Relaxed structures from a DFT study of Ni on Ga's site at the P core of the Lomer edge dislocation in GaP (F-43m)

They can include metastable forms and reference structures, such as a clean host or a free molecule. Learned potentials proposed many of the starting structures, and made any amorphous part.

The defect in the dipole's cell (Ga279NiP280, charge -3), relaxed in r2SCAN:
560
Lattice="19.1433 -19.3605 -1.9294 19.1434 19.3605 1.9258 0 0 15.4207" pbc="T T T"
Ga 19.157 -17.296 -0.002
P 17.354 -15.865 -0.002
P 21.181 -15.918 -0.002
Ga 19.654 -11.77 -0.001
Ga 23.493 -11.803 -0.002
Ga 15.901 -11.675 -0.001
Ga 12.141 -11.525 -0.001
P 25.492 -10.457 -0.002
P 21.593 -10.388 -0.002
P 10.202 -10.266 -0.001
P 14.071 -10.264 -0.001
P 17.817 -10.338 -0.001
Ga 8.296 -6.422 -0.001
Ga 12.12 -6.42 -0.001
Ga 15.874 -6.312 -0.001
Ga 19.601 -6.219 -0.002
Ga 23.463 -6.2 -0.002
Ga 27.384 -6.114 -0.002
Ga 31.31 -6.115 -0.002
P 10.207 -5.162 -0.001
P 6.46 -5.027 -0.001
P 13.956 -5.026 -0.001
P 17.66 -4.842 -0.001
P 21.475 -4.827 -0.001
P 25.362 -4.766 0
P 33.34 -4.768 -0.002
P 29.35 -4.651 0
Ga 8.999 -1.191 -0.001
Ga 11.421 -1.19 0
Ga 5.325 -0.791 0
Ga 15.098 -0.789 -0.001
Ga 1.467 -0.713 0.001
Ga 18.961 -0.706 0.001
Ga 35.863 -0.661 0.001
Ga 22.864 -0.644 0
Ga 26.855 -0.496 -0.01
Ga 31.882 -0.54 -0.005
P 28.144 1.411 0.162
P 18.792 -18.646 1.925
Ga 21.392 -14.55 1.925
Ga 17.573 -14.505 1.924
P 23.405 -13.201 1.925
P 19.54 -13.138 1.926
P 15.825 -12.998 1.925
Ga 10.206 -8.979 1.924
Ga 14.066 -8.975 1.926
Ga 17.823 -8.998 1.926
Ga 21.602 -8.995 1.925
Ga 25.488 -9.019 1.925
Ga 29.349 -9.027 1.925
P 8.273 -7.709 1.927
P 12.139 -7.708 1.927
P 15.945 -7.627 1.927
P 19.691 -7.591 1.926
P 23.533 -7.612 1.925
P 27.418 -7.562 1.925
Ga 10.209 -3.884 1.927
Ga 6.577 -3.719 1.927
Ga 13.842 -3.717 1.927
Ga 17.476 -3.481 1.926
Ga 21.308 -3.442 1.926
Ga 33.452 -3.357 1.925
Ga 25.257 -3.342 1.925
Ga 29.318 -3.189 1.925
P 8.452 -2.429 1.926
P 11.965 -2.43 1.927
P 4.919 -2.13 1.928
P 15.5 -2.129 1.926
P 19.293 -2.064 1.926
P 23.156 -2.026 1.926
P 35.552 -2.033 1.924
P 27.158 -1.896 1.926
P 31.541 -1.918 1.924
Ga 7.859 1.834 1.927
Ga 12.558 1.834 1.927
Ga 3.881 2.015 1.928
Ga 16.533 2.019 1.926
Ga 20.407 2.084 1.926
Ga 34.498 2.131 1.924
Ga 24.268 2.167 1.925
Ni 27.663 2.49 1.925
Ga 30.921 2.57 1.926
P 10.204 2.985 1.927
P 5.989 3.331 1.927
P 14.421 3.333 1.927
P 18.371 3.445 1.927
P 22.195 3.516 1.926
P 25.911 3.71 1.925
P 32.898 3.758 1.925
P 29.185 4.002 1.926
Ga 8.268 7.419 1.927
Ga 12.144 7.419 1.927
Ga 16.063 7.558 1.927
Ga 19.901 7.592 1.926
Ga 23.647 7.679 1.925
Ga 27.411 7.818 1.925
P 10.206 8.883 1.927
P 14.063 8.905 1.927
P 17.961 8.977 1.927
P 21.737 9.027 1.926
P 25.483 9.09 1.926
Ga 23.686 13.045 1.925
Ga 19.96 13.138 1.926
Ga 16.097 13.158 1.927
P 18.086 14.533 1.926
P 21.9 14.518 1.926
P 28.146 1.411 3.688
Ga 12.137 -11.526 3.843
Ga 35.863 -0.661 3.848
P 20.776 0.72 3.848
P 24.679 0.787 3.842
P 34.05 0.784 3.848
Ga 21.975 4.865 3.84
Ga 25.654 5.044 3.781
Ga 33.024 5.083 3.839
Ga 29.344 5.303 3.775
P 31.264 6.558 3.848
Ga 19.16 -17.298 3.852
P 17.36 -15.866 3.852
P 21.183 -15.918 3.853
Ga 19.653 -11.771 3.853
Ga 23.493 -11.803 3.853
Ga 15.9 -11.676 3.851
P 25.492 -10.457 3.852
P 21.592 -10.388 3.853
P 10.202 -10.261 3.854
P 14.069 -10.266 3.854
P 17.815 -10.338 3.854
Ga 8.296 -6.421 3.854
Ga 12.12 -6.42 3.854
Ga 15.875 -6.311 3.854
Ga 19.601 -6.219 3.853
Ga 23.464 -6.199 3.852
Ga 27.384 -6.114 3.852
Ga 31.31 -6.115 3.852
P 10.207 -5.162 3.855
P 6.46 -5.026 3.855
P 13.956 -5.025 3.855
P 17.661 -4.841 3.854
P 21.475 -4.827 3.852
P 25.362 -4.765 3.85
P 33.34 -4.768 3.852
P 29.35 -4.651 3.85
Ga 8.999 -1.191 3.853
Ga 11.421 -1.19 3.855
Ga 5.325 -0.791 3.855
Ga 15.098 -0.789 3.853
Ga 1.467 -0.712 3.854
Ga 18.961 -0.706 3.851
Ga 22.865 -0.644 3.851
Ga 26.855 -0.496 3.862
Ga 31.882 -0.541 3.854
P 7.428 0.515 3.854
P 12.99 0.515 3.854
P 3.522 0.666 3.855
P 16.898 0.668 3.852
P 30.424 1.273 3.857
Ga 10.207 4.453 3.855
Ga 6.15 4.716 3.855
Ga 14.263 4.718 3.854
Ga 18.166 4.813 3.853
P 8.246 5.97 3.855
P 12.165 5.971 3.855
P 16.149 6.162 3.854
P 20.009 6.233 3.857
P 23.726 6.368 3.854
P 27.416 6.546 3.853
Ga 14.068 10.341 3.855
Ga 17.955 10.365 3.855
Ga 21.733 10.36 3.854
Ga 25.491 10.379 3.85
P 23.612 11.732 3.853
P 12.138 11.799 3.855
P 16.024 11.751 3.855
P 19.866 11.771 3.855
Ga 18.262 15.911 3.854
Ga 22.09 15.875 3.853
P 20.272 17.295 3.853
Ga 27.707 2.518 5.691
Ga 30.983 2.555 5.742
P 18.783 -18.646 5.781
Ga 21.392 -14.551 5.78
Ga 17.574 -14.508 5.779
P 23.405 -13.202 5.78
P 19.539 -13.139 5.78
P 15.828 -12.996 5.781
Ga 10.206 -8.976 5.779
Ga 14.065 -8.975 5.78
Ga 17.823 -8.998 5.781
Ga 21.601 -8.996 5.78
Ga 25.487 -9.021 5.78
Ga 29.349 -9.029 5.78
P 8.273 -7.707 5.783
P 12.14 -7.707 5.782
P 15.945 -7.627 5.782
P 19.69 -7.592 5.781
P 23.532 -7.613 5.779
P 27.418 -7.565 5.778
Ga 10.209 -3.883 5.782
Ga 6.577 -3.718 5.782
Ga 13.842 -3.717 5.782
Ga 17.476 -3.48 5.781
Ga 21.306 -3.447 5.78
Ga 25.25 -3.366 5.784
Ga 33.459 -3.364 5.78
Ga 29.335 -3.222 5.79
P 8.452 -2.428 5.781
P 11.966 -2.429 5.783
P 4.918 -2.129 5.782
P 15.501 -2.129 5.781
P 19.294 -2.064 5.779
P 23.159 -2.034 5.776
P 35.551 -2.031 5.777
P 27.174 -1.942 5.779
P 31.541 -1.931 5.777
Ga 7.86 1.833 5.782
Ga 12.563 1.832 5.782
Ga 3.882 2.014 5.783
Ga 16.541 2.016 5.78
Ga 20.411 2.065 5.774
Ga 24.207 2.12 5.756
Ga 34.509 2.123 5.77
P 10.208 2.985 5.782
P 5.989 3.33 5.782
P 14.428 3.332 5.781
P 18.38 3.444 5.78
P 22.206 3.5 5.771
P 25.781 3.772 5.76
P 32.928 3.77 5.775
P 29.337 4.11 5.755
Ga 8.268 7.419 5.782
Ga 12.145 7.419 5.782
Ga 16.065 7.558 5.782
Ga 19.902 7.593 5.783
Ga 23.651 7.681 5.774
Ga 27.411 7.828 5.763
P 10.206 8.883 5.782
P 14.064 8.905 5.782
P 17.962 8.977 5.784
P 21.738 9.027 5.784
P 25.483 9.094 5.781
Ga 23.686 13.045 5.78
Ga 19.96 13.139 5.782
Ga 16.097 13.158 5.782
P 18.086 14.534 5.782
P 21.9 14.518 5.782
Ga 19.159 -17.3 7.709
P 17.358 -15.866 7.709
P 21.181 -15.919 7.708
Ga 19.653 -11.772 7.708
Ga 23.493 -11.804 7.708
Ga 15.901 -11.675 7.709
Ga 12.139 -11.523 7.709
P 25.492 -10.459 7.707
P 21.591 -10.39 7.707
P 10.205 -10.259 7.71
P 14.07 -10.265 7.709
P 17.816 -10.338 7.709
Ga 8.296 -6.419 7.71
Ga 12.12 -6.419 7.71
Ga 15.874 -6.311 7.709
Ga 19.599 -6.22 7.709
Ga 23.457 -6.209 7.71
Ga 27.382 -6.125 7.709
Ga 31.317 -6.128 7.712
P 10.208 -5.161 7.71
P 6.461 -5.024 7.71
P 13.956 -5.025 7.71
P 17.66 -4.841 7.708
P 21.474 -4.829 7.708
P 25.357 -4.777 7.709
P 33.342 -4.771 7.708
P 29.355 -4.67 7.711
Ga 8.999 -1.19 7.709
Ga 11.421 -1.189 7.71
Ga 5.322 -0.791 7.71
Ga 15.101 -0.79 7.708
Ga 1.461 -0.713 7.71
Ga 18.965 -0.711 7.707
Ga 22.861 -0.668 7.702
Ga 35.853 -0.666 7.705
Ga 26.821 -0.58 7.699
Ga 31.891 -0.572 7.703
P 7.427 0.515 7.71
P 12.993 0.514 7.709
P 3.518 0.666 7.71
P 16.903 0.667 7.708
P 20.785 0.715 7.705
P 24.678 0.784 7.7
P 34.036 0.788 7.704
P 28.235 1.303 7.696
P 30.468 1.302 7.703
Ga 10.209 4.452 7.71
Ga 6.15 4.715 7.71
Ga 14.268 4.716 7.709
Ga 18.172 4.809 7.708
Ga 21.99 4.846 7.702
Ga 25.669 5.069 7.688
Ga 33.03 5.084 7.7
Ga 29.344 5.337 7.683
P 8.247 5.969 7.709
P 12.168 5.969 7.709
P 16.156 6.159 7.709
P 20.023 6.222 7.708
P 23.732 6.363 7.706
P 27.419 6.565 7.705
P 31.272 6.565 7.705
Ga 14.069 10.339 7.709
Ga 17.956 10.365 7.711
Ga 21.734 10.362 7.71
Ga 25.492 10.382 7.707
P 23.613 11.734 7.709
P 12.139 11.797 7.708
P 16.024 11.75 7.71
P 19.867 11.772 7.711
Ga 18.262 15.912 7.709
Ga 22.09 15.877 7.709
P 20.272 17.296 7.708
P 18.783 -18.646 9.637
Ga 21.392 -14.551 9.636
Ga 17.574 -14.508 9.638
P 23.405 -13.202 9.635
P 19.54 -13.139 9.636
P 15.828 -12.996 9.637
Ga 10.206 -8.976 9.64
Ga 14.065 -8.975 9.638
Ga 17.822 -8.999 9.637
Ga 21.599 -9 9.636
Ga 25.486 -9.026 9.635
P 8.273 -7.707 9.637
P 12.139 -7.707 9.637
P 15.945 -7.627 9.637
P 19.69 -7.593 9.636
P 23.53 -7.62 9.636
P 27.418 -7.57 9.635
Ga 10.209 -3.883 9.638
Ga 6.577 -3.717 9.638
Ga 13.842 -3.716 9.637
Ga 17.476 -3.481 9.636
Ga 21.302 -3.45 9.636
Ga 25.239 -3.372 9.635
Ga 33.46 -3.369 9.635
Ga 29.34 -3.23 9.635
P 8.452 -2.428 9.637
P 11.966 -2.429 9.638
P 4.918 -2.129 9.638
P 15.502 -2.129 9.636
P 19.294 -2.064 9.636
P 23.157 -2.033 9.636
P 35.548 -2.031 9.635
P 27.161 -1.933 9.635
P 31.537 -1.93 9.635
Ga 7.859 1.833 9.637
Ga 12.565 1.832 9.637
Ga 3.881 2.014 9.638
Ga 16.544 2.014 9.636
Ga 20.411 2.058 9.636
Ga 24.203 2.107 9.636
Ga 34.511 2.118 9.635
Ga 27.71 2.553 9.635
Ga 30.99 2.568 9.636
P 10.208 2.984 9.637
P 5.989 3.33 9.637
P 14.431 3.331 9.637
P 18.384 3.442 9.637
P 22.21 3.492 9.636
P 25.772 3.771 9.636
P 32.935 3.773 9.635
P 29.347 4.122 9.636
Ga 8.269 7.417 9.637
Ga 12.147 7.417 9.637
Ga 16.068 7.555 9.636
Ga 19.908 7.586 9.636
Ga 23.656 7.678 9.636
Ga 27.414 7.833 9.636
P 10.208 8.88 9.636
P 14.068 8.902 9.635
P 17.967 8.972 9.636
P 21.743 9.023 9.636
P 25.485 9.095 9.636
Ga 23.687 13.048 9.636
Ga 19.96 13.141 9.637
Ga 16.099 13.156 9.638
P 18.085 14.535 9.637
P 21.9 14.52 9.636
Ga 19.161 -17.298 11.565
P 17.36 -15.866 11.565
P 21.183 -15.918 11.564
Ga 19.652 -11.772 11.565
Ga 23.492 -11.804 11.564
Ga 15.9 -11.676 11.568
Ga 12.136 -11.526 11.576
P 25.491 -10.459 11.564
P 21.591 -10.39 11.564
P 10.202 -10.262 11.565
P 14.069 -10.266 11.564
P 17.815 -10.339 11.565
Ga 8.296 -6.421 11.566
Ga 12.12 -6.419 11.565
Ga 15.874 -6.311 11.564
Ga 19.599 -6.22 11.564
Ga 23.458 -6.209 11.561
Ga 27.382 -6.125 11.562
Ga 31.317 -6.129 11.559
P 10.207 -5.162 11.565
P 6.46 -5.026 11.565
P 13.956 -5.025 11.565
P 17.661 -4.841 11.564
P 21.474 -4.829 11.564
P 25.357 -4.777 11.562
P 33.342 -4.772 11.563
P 29.356 -4.671 11.56
Ga 8.999 -1.19 11.564
Ga 11.421 -1.189 11.566
Ga 5.322 -0.791 11.566
Ga 15.101 -0.79 11.565
Ga 1.461 -0.713 11.566
Ga 18.965 -0.711 11.566
Ga 22.861 -0.667 11.569
Ga 35.854 -0.666 11.565
Ga 26.822 -0.58 11.572
Ga 31.891 -0.572 11.567
P 7.427 0.515 11.565
P 12.993 0.514 11.565
P 3.518 0.666 11.566
P 16.903 0.667 11.565
P 20.785 0.715 11.567
P 24.679 0.784 11.572
P 34.036 0.788 11.566
P 28.235 1.303 11.575
P 30.468 1.302 11.568
Ga 10.209 4.452 11.565
Ga 6.15 4.715 11.565
Ga 14.268 4.716 11.565
Ga 18.172 4.809 11.565
Ga 21.99 4.846 11.571
Ga 25.669 5.069 11.583
Ga 33.03 5.084 11.571
Ga 29.344 5.336 11.588
P 8.247 5.969 11.565
P 12.168 5.969 11.565
P 16.155 6.16 11.564
P 20.022 6.222 11.564
P 23.732 6.363 11.565
P 27.419 6.565 11.567
P 31.272 6.565 11.566
Ga 10.207 10.327 11.565
Ga 14.073 10.333 11.564
Ga 17.957 10.364 11.563
Ga 21.734 10.362 11.562
Ga 25.492 10.382 11.565
P 16.026 11.748 11.563
P 23.613 11.734 11.562
P 12.144 11.786 11.565
P 19.867 11.771 11.562
Ga 18.261 15.912 11.564
Ga 22.089 15.877 11.564
P 20.27 17.296 11.564
P 18.792 -18.646 13.492
Ga 21.392 -14.55 13.492
Ga 17.573 -14.506 13.494
P 23.405 -13.201 13.491
P 19.54 -13.138 13.492
P 15.825 -12.998 13.493
Ga 10.206 -8.979 13.496
Ga 14.066 -8.975 13.492
Ga 17.823 -8.998 13.492
Ga 21.601 -8.996 13.492
Ga 25.487 -9.021 13.491
Ga 29.349 -9.029 13.491
P 8.273 -7.709 13.492
P 12.139 -7.708 13.492
P 15.945 -7.627 13.491
P 19.69 -7.591 13.492
P 23.532 -7.613 13.492
P 27.418 -7.564 13.492
Ga 10.209 -3.883 13.493
Ga 6.577 -3.719 13.493
Ga 13.842 -3.717 13.492
Ga 17.476 -3.481 13.492
Ga 21.305 -3.447 13.492
Ga 25.251 -3.366 13.487
Ga 33.459 -3.365 13.49
Ga 29.335 -3.222 13.48
P 8.452 -2.429 13.492
P 11.965 -2.43 13.493
P 4.918 -2.129 13.494
P 15.501 -2.13 13.492
P 19.294 -2.064 13.494
P 23.159 -2.034 13.496
P 35.552 -2.031 13.493
P 27.174 -1.941 13.493
P 31.541 -1.932 13.493
Ga 7.86 1.833 13.493
Ga 12.563 1.832 13.493
Ga 3.882 2.014 13.493
Ga 16.541 2.016 13.493
Ga 20.411 2.065 13.498
Ga 24.207 2.12 13.516
Ga 34.509 2.123 13.499
Ga 30.983 2.554 13.531
P 10.207 2.985 13.492
P 5.99 3.33 13.493
P 14.428 3.332 13.493
P 18.38 3.444 13.493
P 22.206 3.5 13.501
P 25.781 3.773 13.511
P 32.928 3.77 13.496
P 29.337 4.11 13.516
Ga 8.268 7.417 13.493
Ga 12.146 7.417 13.492
Ga 16.066 7.556 13.493
Ga 19.902 7.592 13.49
Ga 23.651 7.681 13.498
Ga 27.411 7.828 13.508
P 10.206 8.88 13.493
P 14.066 8.902 13.493
P 17.963 8.977 13.49
P 21.739 9.027 13.488
P 25.484 9.094 13.491
Ga 23.686 13.046 13.491
Ga 19.961 13.139 13.491
Ga 16.1 13.155 13.491
P 18.086 14.534 13.491
P 21.9 14.519 13.491
Ga 27.707 2.518 13.579
P 7.428 0.515 15.42
P 12.99 0.515 15.421
P 3.522 0.666 15.421
P 16.898 0.668 15.42
P 20.776 0.72 15.425
P 24.678 0.786 15.43
P 34.05 0.784 15.421
P 30.423 1.272 15.415
Ga 10.207 4.453 15.42
Ga 6.15 4.716 15.421
Ga 14.264 4.717 15.42
Ga 18.166 4.813 15.421
Ga 21.976 4.865 15.433
Ga 33.023 5.083 15.432
P 8.246 5.97 15.421
P 12.165 5.97 15.42
P 16.15 6.161 15.42
P 20.01 6.232 15.415
P 23.727 6.368 15.417
P 27.416 6.546 15.419
P 31.263 6.558 15.422
Ga 14.069 10.339 15.42
Ga 17.956 10.365 15.419
Ga 21.733 10.36 15.418
Ga 25.491 10.379 15.421
P 16.024 11.75 15.42
P 23.613 11.732 15.418
P 12.139 11.797 15.421
P 19.867 11.771 15.418
Ga 18.263 15.911 15.42
Ga 22.09 15.876 15.419
P 20.272 17.295 15.42
Ga 25.653 5.044 15.49
Ga 29.343 5.303 15.497
